transition-state theory on rev-vdW-DF2//r2SCAN+rVV10 run on amorphous SiO2 with 4.1 OH per nm², reaction O-[C3H9Si]* + Ru(EtCp)2 → O-Ru(EtCp)* + [C3H9Si]EtCp (Ru(EtCp)2 = bis(ethylcyclopentadienyl)ruthenium) at a full inhibitor layer of hexamethyldisilazane (bound by SiMe3(NHSiMe3) + H* → SiC3H9* + SiC3H11N; 2.8 per nm²), less one molecule per cell,, 1.45 nm² cell, gas at 10 Pa (remark: not checked against measurements; a higher saddle may lie on the way; from a constrained structure, not a true saddle; one patch of a glass that a learned potential made; the slab has a lower form; with estimated vibrations) finished: base-10 logarithm of the unimolecular rate constant from the adsorbed state in s⁻¹ at 250 °C = -26.0
optB88-vdW//r2SCAN+rVV10 run on amorphous Al2O3 with 7.2×10¹⁴ OH/cm², trimethylaluminium adsorbed on a full inhibitor layer of aniline (bound by aniline + OH* → C6H6N* + H2O; 4.5 per nm²), less one molecule per cell,, 1.11 nm² cell (remark: not checked against measurements; one patch of a glass that a learned potential made; the slab has a lower form) finished: adsorption energy of the intact molecule, negative when bound = -1.08 eV
RPBE on r2SCAN geometries run on an extra W atom in amorphous Ta40W35Si25, relaxed from the largest voids, mean over sites (remark: not checked against measurements; a learned potential made the glass; the glass settled further at some sites) finished: formation energy with μ_W = E(bulk W) = 1.38 eV
PBE0-D3(BJ)/SMD//B3LYP-D4 run on aqueous cleavage of the Si-O bond of Si(OSiH3)2(CH3)-OSiH3 (a cluster model of a low-k organosilicate) by HO2⁻ (keeping its O-O bond), 3 further explicit waters, etchant at 1 mol/L, associative path (remark: this method missed its lab check) finished: activation free energy at 25 °C (largest rise from the reactants or any earlier minimum) = 61.0 kJ mol⁻¹, log₁₀(k_TST/s⁻¹) per bond (25 °C, [etchant] = 1 M) = 2.1
HSE06 on r2SCAN geometries run on amorphous phase of In-Ga-Zn-O with 1:3:6 cation stoichiometry, O atom (bonded to 2 In and 2 Zn; 3.20 Å from the defect) at interstitial H (charge -1; as a hydroxyl; nearest metals Zn at 2.4 Å, Ga at 2.4 Å, Zn at 2.6 Å, Ga at 2.9 Å and Zn at 3.2 Å) (remark: such values missed their lab check; a learned potential made the glass; it may ionize in a larger cell; metals trap two of the electrons, and in HSE06 such forms are almost never as stable as charge +1) finished: ¹⁷O quadrupole coupling C_Q (eQV_zz/h) = 2.80 MHz
r2SCAN-D4//ωB97X-D3(BJ) run on gas-phase ion-pair formation e⁻ + W(NtBu)(NMe2) → W(NMe2)⁻ + NtBu⁺ (rearranged) + e⁻ (remark: not checked against measurements; a ground state's spin is unsure) finished: thermochemical reaction threshold ΔE(0 K) = 10.93 eV
r²SCAN run on amorphous phase of In-Ga-Zn-O with 3:1:2 cation stoichiometry, O atom (neighbours Ga at 1.87 Å (which has 5 O), Zn at 1.97 Å (4 O), In at 2.07 Å (6 O), Zn at 2.32 Å (4 O); 3.83 Å from the defect) at interstitial H (charge -1; as H on metal; nearest metals Zn at 1.7 Å, Zn at 1.7 Å, In at 3.0 Å, In at 3.2 Å and Ga at 3.3 Å) (remark: such values missed their lab check; a learned potential made the glass; the structure isn't a minimum in HSE06; usually not the lowest form at this charge; includes a lasting rearrangement of the glass) finished: ¹⁷O quadrupole coupling C_Q (eQV_zz/h) = -2.98 MHz, asymmetry parameter of the nuclear quadrupole interaction = 0.58
scalar-relativistic ωB97M-V run on an isolated pair of neutral B and Rh atoms, lowest electronic state found, relative to the separate atoms (remark: not checked against measurements) finished: V(r = 0.4 Å) = 885.0 eV, V(r = 0.45 Å) = 638.3 eV, V(r = 0.5 Å) = 472.2 eV, V(r = 0.6 Å) = 270.8 eV, V(r = 0.7 Å) = 158.0 eV, V(r = 0.8 Å) = 90.03 eV
r2SCAN+rVV10 on r2SCAN geometries run on Cu atom dissolved interstitially in amorphous Al3O3N, charge +2, Fermi level at mid-gap, mean over cells' lowest sites (remark: not checked against measurements; a learned potential made the glass; charge or spin leaves the guest in some cells; the glass settled further in some cells) finished: formation energy with μ_Cu = E(bulk Cu) = 2.31 eV, insertion energy relative to an isolated Cu atom = -1.82 eV
r²SCAN run on non-crystalline In-Zn oxide of metal composition In:Zn = 1:1, In atom (bonded to 5 O; 3.13 Å from the defect) at an O vacancy holding two H (charge +2; as one H on metal and a hydroxyl; the missing O was bonded to 3 In and 1 Zn; nearest metals Zn at 1.9 Å, In at 2.2 Å, In at 2.2 Å, In at 2.7 Å and Zn at 3.3 Å) (remark: such values missed their lab check, which had only other elements; a learned potential made the glass; the structure isn't a minimum in HSE06) finished: ¹¹⁵In nuclear quadrupole coupling constant (C_Q) = -305 MHz, asymmetry parameter of the nuclear quadrupole interaction = 0.14
r²SCAN run on Al in Fm-3m, (111) cleavage through a layer of substitutional Au on Al sites, 3.63 Au per nm² or 1 per 4 primitive cells of the plane, neutral cell, cut between atomic planes 2.30 Å apart (remark: this method missed its lab check) finished: segregation energy per Au atom from the bulk to the relaxed fracture surface (negative for an embrittler) = -0.28 eV, relaxed (W_sep − W_sep,pure)/W_sep,pure = -8.5 %
HSE06 on r2SCAN+rVV10 geometries run on HfO2 in the polar orthorhombic phase (space group Pca2_1, No. 29) with uncompensated V_O on 3.12% of O sites, (001) film at +2% biaxial strain, Hf32O62 cell (remark: not checked against measurements) finished: computed E_g (counting any defect levels) = 2.1 eV
ωB97M-V/C-PCM//B3LYP-D4 run on splitting of the SiF3-OB(OH)2 cluster (borosilicate glass model) at its Si-O linkage by F⁻ in aqueous medium, 3 further explicit waters, etchant at 1 mol/L, associative path (remark: this method missed its lab check) finished: ΔG of the reactant complex vs. separated reactants (25 °C) = 6.7 kJ mol⁻¹, Gibbs energy change from the separated reactants to the first intermediate (adduct) at 25 °C = -45.4 kJ mol⁻¹, Gibbs energy at 25 °C of the second transition state, where the silicon–oxygen bond forms, referenced to infinitely separated reactants = -29.8 kJ mol⁻¹, free energy of intermediate 2 (an adduct) with respect to the isolated reactants at 25 °C = -38.4 kJ mol⁻¹, TS3 Gibbs energy vs. free reactants (3 H transfers, 25 °C) = -2.4 kJ mol⁻¹, Int3 adduct free energy vs. free reactants (25 °C) = -30.4 kJ mol⁻¹
r2SCAN+rVV10 run on Co6/Ru(0001), lowest form found, unreacted with the surface (remark: this method missed its lab check; the reference is hcp Co, though this method puts fcc lower) finished: energy per atom relative to the bulk metal = 0.43 eV
RPBE on rescaled r2SCAN geometries run on NiSi in Pnma, free-standing (100) slab, 0.51 nm thick,, 8 atomic layers, both faces Si-terminated and cut 0.87 Å above the next Ni layer (remark: this method missed its lab check on elements' work functions) finished: electron work function = 4.77 eV
LC-ωPBE-D3(BJ)/SMD//B3LYP-D4 run on water-induced Si–Si bond scission in the Si(SiH3)(OH)2-SiH3 cluster model of silicon in aqueous solution, 3 further explicit waters, in pure water, an alternative to the lowest path found, associative path (remark: this method missed its lab check) finished: activation free energy at 25 °C (largest rise from the reactants or any earlier minimum) = 106.4 kJ mol⁻¹
GGA-PBEsol run on Rh in Fm-3m, O atom adsorption on the (111) surface, unreconstructed, with the B step (close-packed, with a triangular microfacet), on the vicinal (332) surface with terraces 12.3 Å wide, one O per 8.0 Å of step, with O at the step, in an fcc hollow, bonded to 2 Rh of the terrace and 1 Rh of the step's foot finished: height h above the ideal (unrelaxed) step edge = -0.90 Å, signed horizontal distance from the ideal, unrelaxed step edge (downhill positive) = 2.42 Å, minimum O-Rh distance = 1.98 Å
PBE0-D3(BJ)//ωB97X-D3(BJ) run on gaseous AsBr2⁻, singlet, anion of: arsenic dibromide (remark: a ground state's spin is unsure) finished: triplet energy relative to the singlet (without ZPE) = -0.05 eV
GGA-PBEsol run on AuCd3 in P63cm, r2SCAN structure finished: ballistic-limit conductance per cross-sectional area, current crossing the (0001) plane = 0.420 ×10¹⁵ S/m², ballistic-limit conductance per cross-sectional area, current crossing the (10-10) plane = 0.481 ×10¹⁵ S/m², ballistic-limit conductance per cross-sectional area, current crossing the (11-20) plane = 0.496 ×10¹⁵ S/m², ballistic-limit conductance per cross-sectional area, current crossing the (10-11) plane = 0.482 ×10¹⁵ S/m²
optB86b-vdW on r2SCAN geometries run on TiN in Fm-3m, interstitial Li (Li_i) (remark: not checked against measurements) finished: heat of solution of Li from bulk lithium = 4.01 eV
scalar-relativistic LDA run on an isolated pair of neutral Ga and I atoms, lowest electronic state found, head-on collision, by centre-of-mass energy (remark: not checked against measurements) finished: r_min at 1000 eV = 0.651 Å, r_min at 3000 eV = 0.4634 Å
a collision-limit estimate on PBE0-D3(BJ) run on gas-phase reaction CuMe → Cu + Me (remark: not checked against measurements) finished: maximum possible log10 k∞ at 200 °C, k∞ in s⁻¹ = -9.2, maximum possible log10 k∞ at 300 °C, k∞ in s⁻¹ = -4.8, maximum possible log10 k∞ at 400 °C, k∞ in s⁻¹ = -1.7
LAK ΔSCF on r2SCAN geometries run on amorphous Ga-Zn oxide (Ga:Zn = 1:2), Zn atom (neighbours O at 1.95, 2.02, 2.05 and 2.05 Å; nearest metal Zn at 2.77 Å), defect-free, quenched sample 1 (remark: not checked against measurements; a learned potential made the glass) finished: Zn 2p core-level binding energy shift relative to the Zn average in the defect-free film = 0.18 eV
HSE06-D3(BJ)//r2SCAN+rVV10 run on hydrogen-covered silicon (001)-2×1 surface with its in-plane lattice parameter changed by +3.0%, neutral C atom on Si's site, 2.51 nm² cell (remark: r2SCAN+rVV10 missed its lab check) finished: E_seg(9→6), negative = favourable = -0.03 eV
harmonic transition-state theory on RPBE//rev-vdW-DF2 run on MoCl5* → MoCl4* + Cl* on Mo(110) precovered with 8.0 Cl/nm², 1.12 nm² cell (remark: the layer rearranges into a higher form than its reference, and a lower one may exist; an adsorbed state may be short-lived; the barrier may be too high, as the path starts above the reactants' lowest state; the barrier may be too low, as DFT didn't follow the whole path; the reactant is unbound in this method, so this means little) finished: log10 k_fwd (s⁻¹) at 200 °C = -5.7, log10 k_fwd (s⁻¹) at 300 °C = -2.9, log10 k_fwd (s⁻¹) at 400 °C = -0.9
r2SCAN+rVV10 run on a free-standing (010) film of 6 cation layers cut from monoclinic (P21/c) HfO2, with 1 H2O taken up on each face per 26 Å² cell (remark: not checked against measurements; sensitive to the arrangement of H) finished: vertical distance from cation layer 1 to cation layer 2, counted from the face where the vacuum level is higher = 2.589 Å, vertical distance from cation layer 2 to cation layer 3, counted from the face where the vacuum level is higher = 2.600 Å, vertical distance from cation layer 3 to cation layer 4, counted from the face where the vacuum level is higher = 2.588 Å, vertical distance from cation layer 4 to cation layer 5, counted from the face where the vacuum level is higher = 2.598 Å, vertical distance from cation layer 5 to cation layer 6, counted from the face where the vacuum level is higher = 2.593 Å
RPBE-D3//r2SCAN+rVV10 run on bare m-ZrO2(-111) with adsorbed C2H6, coverage 0.75 per nm², intact finished: ΔE_ads (negative means binding) = -0.35 eV
ωB97X-D3(BJ) run on gaseous Ga(SiH3)3, name: tris(silyl)gallium finished: q_Hirshfeld(Ga) = 0.24 e, Hirshfeld charge on each silyl ligand = -0.08 e
rev-vdW-DF2 run on RhSi in Pnma, (102) surface, outer planes as cut: Rh/Si/RhSi/Si at depths of 0.0/0.1/0.5/0.8 Å, axes: 5.6 × 3.1 × 6.4 Å (remark: not checked against measurements) finished: specific surface energy = 2.5 J/m^2
ωB97M-V/SMD//B3LYP-D4 with no outer waters run on aqueous [Ga(C2F3O2)(H2O)5]²⁺ ion, octahedral, singlet, ligand bound by 1 carboxyl O; ligand, in any protonation state: trifluoroacetate finished: highest occupied MO energy = -11.468 eV, LUMO energy level (E_LUMO, potentially a diffuse state) = 0.188 eV, solvation energy from a continuum solvent model = -1052.6 kJ mol⁻¹, total dipole moment (COM origin) = 27.93 D
r2SCAN on HSE06 geometries run on beta-Si3N4, interstitial C (C_i), charge -1, spin 1/2, about Cs symmetry, nucleus: Si with 3 N at 1.72 to 1.74 Å and 1 C at 1.85 Å, 2.52 Å from the atom with the most spin, mean of 2 alike finished: site spin magnetisation (Voronoi-cell integration) = 0.031 electrons
LAK on r2SCAN geometries run on amorphous phase of In-Ga-Zn-O with 5:1:3 cation stoichiometry, O atom (bonded to 2 In and 1 Zn; to 2 In and 2 Zn without the defect; 3.71 Å from the defect) at interstitial H (charge -1; as a hydroxyl; nearest metals In at 2.5 Å, In at 2.6 Å, In at 2.6 Å, In at 2.7 Å and Zn at 3.4 Å) (remark: such values missed their lab check; a learned potential made the glass; it may ionize in a larger cell; metals trap two of the electrons, and in HSE06 such forms are almost never as stable as charge +1; includes a lasting rearrangement of the glass) finished: ¹⁷O quadrupole coupling C_Q (eQV_zz/h) = 3.30 MHz